- clean tungsten (110) surface, reaction [C2H3O2]* + AlMe2(OiPr) → Me* + [C2H3O2]AlMe(OiPr)* (AlMe2(OiPr) = isopropoxodimethylaluminium) at a full inhibitor layer of acetic acid (bound by AcOH → C2H3O2* + ½ H2; 7.4 per nm²), lateral cell area 1.48 nm², under 10 Pa of gas: transition-state theory on r2SCAN+rVV10 (remark: not checked against measurements; a higher saddle may lie on the way; from a constrained structure, not a true saddle; the product can fall back, so it assumes a further step that takes 1 s; with estimated vibrations) lg(r_net / s⁻¹) per site, competing pathways excluded, T = 150 °C -20.8, lg(r_net / s⁻¹) per site, competing pathways excluded, T = 250 °C -17.9, lg(r_net / s⁻¹) per site, competing pathways excluded, T = 350 °C -17.5
- hydroxylated α-quartz SiO2(0001) (9.7 geminal OH/nm²), Cl atom (bonded to Zr; one of 4 alike) of intact adsorbed ZrCl4, coverage 0.70 × 10¹⁴ cm⁻²: r2SCAN ΔSCF on r2SCAN+rVV10 geometries (remark: not checked against measurements) Cl 2p3/2 binding energy minus that of Cl bonded to Zr in gaseous ZrCl4 -1.82 eV, Cl 2p3/2 initial-state shift vs. Zr-bound Cl in ZrCl4(g) -1.10 eV, final-state component ΔE_final of the Cl 2p3/2 shift from Cl bonded to Zr in ZrCl4 gas -0.72 eV
- electron-induced loss of a singly charged hydrogen cation from gas-phase CH2FCF2 leaving neutral C2HF3 and 2 free electrons, parent molecule: 1,1,2-trifluoroethyl radical: PBE0-D3(BJ)//ωB97X-D3(BJ) (remark: not checked against measurements) thermochemical threshold at 0 K 15.52 eV
- gaseous AlCl2(NiPr2)⁺, doublet, cation of: dichloro(diisopropylamido)aluminium: ωB97X-D3(BJ) Al Hirshfeld charge 0.56 e, Hirshfeld charge q(Cl) per atom -0.12 e, Hirshfeld charge on the diisopropylamido ligand 0.69 e, spin population (Hirshfeld) of the aluminum atom 0.03, Hirshfeld Nα − Nβ for each Cl atom 0.01, Hirshfeld spin population on the diisopropylamido ligand 0.94
- AlN(0001), with NH2 on three in four of the top Al atoms and NH3 on the rest, bis(acetylacetonato)dioxomolybdenum adsorbed, 1.00 nm² cell, gas at 10 Pa: transition-state theory on r2SCAN+rVV10 (remark: not checked against measurements; crowded by its periodic images; the polar slab has an unscreened field) log10 of the equilibrium site occupancy (fraction of sites) by the intact molecule at 250 °C, neglecting reactions -6.1
- fcc Cu(111) / D022 Al3Ta(112) junction, bottom-up sequence, lattice matching 15:3 (surface cells), largest strain 2.4%, in-plane rotation of close-packed rows 11° per successive crystal: r2SCAN + Landauer transport (remark: this method missed its lab check on sharp joins of pure metals; an idealized interface; sensitive to the cell, as the crystal has few channels) resistance-area product 6.24 fΩ m², mean electron reflectivity seen from the lower Cu 91.5 %, ⟨R⟩ from the top Al3Ta side 27.9 %, Landauer conductance per unit area 0.09557 ×10¹⁵ S/m²
- reaction TiBr4(g) + 11/6 (CH3)2NNH2(g) → TiN(s) + 11/6 CH3NCH2(g) + 1/6 N2(g) + 4 HBr(g) + 1/2 NH3(g): RPBE//rev-vdW-DF2 (remark: this method missed its lab check, putting depositions too far uphill) reaction energy without zero-point or thermal corrections 1.71 eV, reaction free energy at 200 °C with each gas at 1 bar -1.37 eV, reaction free energy at 300 °C with each gas at 1 bar -1.88 eV, reaction free energy at 400 °C with each gas at 1 bar -2.39 eV
- gaseous TiF2Cl2⁻, doublet, anion of: dichlorodifluorotitanium: ωB97X-D3(BJ) zero-point energy EZP 0.168 eV, harmonic wavenumber of the lowest-frequency vibration 76 1/cm, highest harmonic frequency 668 1/cm
- amorphous In-Ga oxide (In:Ga = 2:1), O atom (bonded to 4 In and 1 Ga; 3.07 Å from the defect) at an O vacancy (charge 0; the missing O was bonded to 4 In; nearest metals In at 1.9 Å, In at 2.1 Å, In at 2.2 Å, In at 2.6 Å and In at 3.6 Å): r2SCAN meta-GGA (remark: such values missed their lab check; a learned potential made the glass; it may ionize in a larger cell) C_Q(¹⁷O) 0.82 MHz, ηQ 0.18
- Al2O3 on As-terminated GaAs(001), Al atom (bonded to 3 O at 1.80 to 1.83 Å and 1 As at 2.41 Å; 1.3 Å into the amorphous Al2O3 from the interface) in a stack: PBEsol ΔSCF on HSE06 geometries (remark: atoms' shifts narrowly missed their lab check; one small model of the interface; the frozen core made Al's shifts 12% off in test molecules) Al 2p binding energy shift relative to the average inside the amorphous Al2O3 -0.50 eV, Al 2p BE shift due to initial-state effects, relative to the average BE inside the a-Al2O3 layer 0.30 eV, final-state term of ΔEB(Al 2p) relative to the mean line inside the a-Al2O3 -0.80 eV
- 4-atom Cu cluster on the Ru(0001) surface, most stable configuration found, no reaction with the surface: DFT (PBEsol) (remark: the same calculation in r2SCAN+rVV10 missed its lab check) average adatom–adatom binding energy per atom of the cluster, isolated-adatom reference (positive = attractive) 0.25 eV, energy to remove one atom from the cluster as an isolated adatom 0.36 eV, formation energy per atom with respect to bulk metal 0.21 eV, average binding energy per atom of the supported cluster, free-atom reference (positive = bound) 3.87 eV, energy cost of dividing into two surface-bound clusters with 2 and 2 atoms 0.58 eV
- wz-GaN with a cation-site Lu concentration of 33.3%, fully relaxed, single Ga32Lu16N48 SQS: r2SCAN+rVV10 average Bader charge of Ga 1.63 e, average Bader charge of Lu 1.94 e, average Bader charge of N -1.73 e